ZnGa2GeN4 in Pmc2_1
functional: DFT-r2SCAN
mass density: 6.10 g/cm3
formation energy ΔEcp relative to the most competing phases: 2 meV atom⁻¹
cohesive energy per atom: 4.27 eV atom⁻¹

CdZrTe2I2 in P-3m1
functional: r2SCAN+D4
mass density: 5.77 g/cm3
formation energy ΔEcp relative to the most competing phases: 26 meV atom⁻¹

NaPrSnSe3 in Imm2
functional: r2SCAN+rVV10
mass density: 5.26 g/cm3
formation energy ΔEcp relative to the most competing phases: 33 meV atom⁻¹

Hg2SiSe4 in I4_1/a
functional: r2SCAN+rVV10
mass density: 5.81 g/cm3
formation energy ΔEcp relative to the most competing phases: 84 meV atom⁻¹
cohesive energy per atom: 2.73 eV atom⁻¹

Al2SeS2 in P3m1
functional: r2SCAN+rVV10
mass density: 3.16 g/cm3
formation energy ΔEcp relative to the most competing phases: 27 meV atom⁻¹
cohesive energy per atom: 4.41 eV atom⁻¹

β-selenium dioxide in Pmc2_1
functional: r2SCAN+rVV10
mass density: 4.41 g/cm3
formation energy ΔEcp relative to the most competing phases: -194 meV atom⁻¹
cohesive energy per atom: 3.55 eV atom⁻¹
expt.: SeO2 (selenolite, tetragonal, P42/mbc): density = 4.161 g/cm³ (299 K, X-ray diffraction)

TiWO5 (titanium tungsten oxide) in P2_1/c
functional: DFT-r2SCAN
mass density: 6.58 g/cm3
formation energy ΔEcp relative to the most competing phases: 29 meV atom⁻¹
cohesive energy per atom: 6.56 eV atom⁻¹

Hg2Cd in Pnnm
functional: DFT-r2SCAN
mass density: 11.73 g/cm3
cohesive energy per atom: 0.66 eV atom⁻¹
total DOS at the Fermi energy: 0.256 per eV per atom

CaTi2O4 in Cmcm
functional: r2SCAN+U
mass density: 4.28 g/cm3
formation energy ΔEcp relative to the most competing phases: -65 meV atom⁻¹

BaFeN3 in Cmcm
functional: DFT-PBEsol
mass density: 4.72 g/cm3
formation energy ΔEcp relative to the most competing phases: 115 meV atom⁻¹
total DOS at the Fermi energy: 0.20 per eV per atom

Mg2Mn3Mo5N10 (magnesium manganese molybdenum nitride) in R3m
functional: DFT-r2SCAN
mass density: 7.01 g/cm3
formation energy ΔEcp relative to the most competing phases: 11 meV atom⁻¹
cohesive energy per atom: 5.26 eV atom⁻¹

Be3Si4CN6 in R3
functional: DFT-r2SCAN
mass density: 3.23 g/cm3
formation energy ΔEcp relative to the most competing phases: 25 meV atom⁻¹
cohesive energy per atom: 5.96 eV atom⁻¹

NaHg6Zn in I-42m
functional: r2SCAN+rVV10
mass density: 10.90 g/cm3
formation energy ΔEcp relative to the most competing phases: 114 meV atom⁻¹
cohesive energy per atom: 0.91 eV atom⁻¹
total DOS at the Fermi energy: 0.31 per eV per atom

RbNaNb2Se4 (rubidium sodium niobium selenide) in P6_3/mmc
functional: r2SCAN+rVV10
mass density: 5.80 g/cm3
formation energy ΔEcp relative to the most competing phases: 33 meV atom⁻¹

Be2Zn7As6 (beryllium zinc arsenide) in P2_1
functional: DFT-r2SCAN
mass density: 5.66 g/cm3
formation energy ΔEcp relative to the most competing phases: 25 meV atom⁻¹
cohesive energy per atom: 2.53 eV atom⁻¹

MgZnSb4 in P21/c
functional: r2SCAN+rVV10
mass density: 4.80 g/cm3
cohesive energy per atom: 2.53 eV atom⁻¹